DFT results

Formula, Symmetry, Case, Functional, Remark, Result
Ga8AgCu3V2Zr2, No. 42, -, MACE-MPA-0 (machine-learned potential), -, polycrystalline transverse sound velocity 2.425 km/s; ΘD (elastic) 319.6 K
WMo3Se6Te2, P-6m2, "neutral Se vacancy (site 3 of 3), 36-atom cell, from the pure elements", rVV10, -, defect formation energy 3.0 eV
Pt2Sn2S7Te, No. 8, "neutral Sn antisite on the Pt site, 24-atom cell", HSE06, -, theoretical largest Eg near the Fermi energy 1.166 eV; theoretical E_gap (HOMO-LUMO) 1.166 eV
La3IrSn3Ge2, P-62m, "(10-10) surface, 13.2 Å film", r²SCAN, "doubtful: the cells may differ in a second way, such as a distortion that only some of them made, so their differences needn't come from the stated change", surface energy 0.5 J/m^2